First-principles data

r²SCAN+rVV10 predicts that Cs5Sb2I2 [Cmce] has a principal component of the electric field gradient at the antimony site of -31.3 ×10²¹ V/m², an electric field gradient asymmetry η at the antimony nucleus of 0.77, a Sb quadrupolar coupling magnitude of 411 MHz, a highest pure quadrupole resonance frequency of antimony of 113 MHz, a principal component of the electric field gradient at the iodine site of 2.14 ×10²¹ V/m² and an electric field gradient asymmetry η at the iodine nucleus of 0.16.
r²SCAN predicts that Mg7Al13 [P-3m1] has a mass per unit volume of 2.29 g cm⁻³.
r²SCAN predicts that ZrVCo4 [F-43m] has a calculated bandgap energy of 0.00 eV.
r²SCAN gives Ag2MgF8 [P21/c] a splitting of the top two valence bands of 0.00 eV.
r²SCAN predicts that In5GaSn [Imma] has an ε_2^inter(3 eV) of 5.3 and an ε_2^inter(5 eV) of 1.2.
r²SCAN+U predicts that iron orthovanadate (FeVO4) [Pnc2] has a principal component of the electric field gradient at the iron site of -2.31 ×10²¹ V/m², an electric field gradient asymmetry η at the iron nucleus of 0.11, a principal component of the electric field gradient at the vanadium site of -6.29 ×10²¹ V/m², an electric field gradient asymmetry η at the vanadium nucleus of 0.91, a V quadrupolar coupling magnitude of 7.90 MHz and a highest pure quadrupole resonance frequency of vanadium of 1.54 MHz.
r²SCAN predicts that Ta2Nb5Sn [I4/mmm] has a distance between the nearest tantalum and niobium atoms of 2.82 Å, a nearest-neighbour Nb–Nb distance of 2.93 Å and a distance between the nearest niobium and tin atoms of 2.93 Å.
r²SCAN+rVV10 shifted to the HSE06 gap predicts that LiAg2VSe4 [I-42m] has a refractive index at 589 nm (E ⊥ c) of 3.69 and a refractive index n_c at 589 nm of 4.31.
r²SCAN gives cubic antiperovskite Ca3AuN a ratio of absorption cross-section to particle volume for a small sphere suspended in water at wavelengths of 400 to 700 nm of 19 μm²/μm³ and a ratio of absorption cross-section to particle volume for a small sphere suspended in water at wavelengths of 700 to 1350 nm of 25 μm²/μm³.
HSE predicts that lanthanum iron oxide (LaFeO3) [P4mm] has a calculated bandgap energy of 3.71 eV.
r²SCAN+rVV10 gives C13H13N3OS [P21] a rigidity modulus of 5.3 GPa, a Young's modulus (Y) of 14.4 GPa, a negative ratio of transverse to axial strain of 0.36, a mass per unit volume of 1.50 g cm⁻³, a bulk modulus under hydrostatic loading of 16.9 GPa and a universal anisotropic index of 7.6.
r²SCAN+rVV10 gives Rb2Pb2Se2S [C2/m] a formation enthalpy of -0.88 eV atom⁻¹.
r²SCAN gives Hf4Fe3Pd [Pmmm] a formation enthalpy of -0.25 eV atom⁻¹.
r²SCAN predicts that Hf2VPtN [P4/mmm] has an ε_2^inter(3 eV) of 15 and an ε_2^inter(5 eV) of 9.1.
r²SCAN gives PdPt4Cu [P4/mmm] an ε_2^inter(3 eV) of 11 and an ε_2^inter(5 eV) of 4.7.
r²SCAN+U gives Pu3Br3Cl4 [I-43d] a Cl quadrupolar coupling magnitude of 9.75 MHz and a highest pure quadrupole resonance frequency of chlorine of 4.88 MHz.
r²SCAN+U+rVV10 predicts that TlNiFe2Cl8 [Cm] has a m_h* (∥ b) of 4.6 mₑ.
r²SCAN predicts that YAu2Ga [P63/mmc] has a distance between the nearest gold and gallium atoms of 2.73 Å and a distance between the nearest yttrium and gold atoms of 3.00 Å.
r²SCAN+U gives NaNi2CoO6 [C2/m] an energy above the hull (EAH) of 0.0 meV/atom and a mass per unit volume of 4.37 g cm⁻³.
r²SCAN gives ScPd6Al5 [Cmmm] a distance between the nearest palladium and aluminum atoms of 2.60 Å and a distance between the nearest scandium and palladium atoms of 2.72 Å.
r²SCAN gives Nb5VW2 [I4/mmm] a DOS at E_F of 1.05 per eV per atom.
r²SCAN gives calcium carbonate (CaCO3) [P21] a CBM effective mass of 1.80 mₑ.
r²SCAN+rVV10 gives K2PbBi2 [C2/m] an energy above the hull (EAH) of 14 meV/atom, an E_coh of 2.40 eV atom⁻¹, a mass per unit volume of 6.18 g cm⁻³ and a SOC-corrected formation energy of -0.403 eV atom⁻¹.
r²SCAN+U predicts that NaFe(SeO3)2 [Pnma] has a distance between the nearest selenium and oxygen atoms of 1.69 Å, a distance between the nearest iron and oxygen atoms of 1.97 Å and a distance between the nearest sodium and oxygen atoms of 2.46 Å.
r²SCAN predicts that ThOs2B2 [Fddd] has an average net Bader charge per Th atom of 1.89 e, an average net Bader charge per Os atom of -0.67 e and an average net Bader charge per B atom of -0.28 e.
r²SCAN predicts that Sr2Pd5Ga5 [Pmmm] has an average net Bader charge per Sr atom of 1.39 e, an average net Bader charge per Pd atom of -0.66 e and an average net Bader charge per Ga atom of 0.10 e.
r²SCAN predicts that sodium lithium tetraborate (NaLiB4O7) [Fdd2] has an electron density-of-states effective mass of 0.65 mₑ, an effective density of states in the conduction band at 300 K of 1.3e+19 per cm³, a splitting between the lowest and second-lowest conduction bands of 0.96 eV, a hole effective mass m_p* of 8.1 mₑ, a m*_DOS,h of 7.0 mₑ and a hole effective density of states (Nv) at 300 K of 4.7e+20 per cm³.
r²SCAN gives La2Sc2Mg15 [R-3m] an average net Bader charge per La atom of 1.13 e and an average net Bader charge per Sc atom of 0.71 e.
r²SCAN gives potassium gallium sulfate (KGa(SO4)2) [C2/m] a splitting of the top two valence bands of 0.12 eV.
r²SCAN+U gives AlVAsO6 [P42nm] a mean V spin magnetic moment including the spin polarization it induces of 1 μB.
r²SCAN gives ScPt5Al [P4/mmm] an unscreened Drude plasma frequency ħω_p of 4.90 eV, an unscreened plasma energy (minimum over polarisation directions) of 4.22 eV, a lowest volume plasmon energy E_p of 21.66 eV, a solar absorptance of an opaque sample of 41 %, a visible light transmission (VLT) through a 10 nm film of 15 % and a hyperbolic spectral bandwidth Δ(ħω) of 0.00 eV.
r²SCAN predicts that Sc3AgZn2 [P4/mmm] has a real part of the dielectric function at 633 nm of -0.56 and an ε″(633 nm) of 14.